First-principles data

DFT (PBEsol) predicts that Cr3Ga [Pm-3n] (remark: without LO-TO splitting) has a maximum zone-center phonon frequency (no LO-TO splitting) of 325 cm^-1.

CHGNet 0.3.0 (machine-learned potential) predicts that nickeline (NiAs) ([0001] axis strained uniaxially by +0.75%) (remark: without LO-TO splitting) has a maximum zone-center phonon frequency (no LO-TO splitting) of 194 cm^-1.